Crystal	Space group	System	Functional	Remark	net spin moment [μB per atom]
Fe3Al2Si	P-3m1	+2% biaxial strain in the (0001) plane, other dimensions held	TASK	doubtful: the run may have ended in a false, metastable or unconverged electronic or spin state	0.9
Co<sub>3</sub>IrNi<sub>2</sub>Ru<sub>2</sub>	No. 47	+1.5% (001) biaxial strain	r2SCAN+rVV10	-	1.1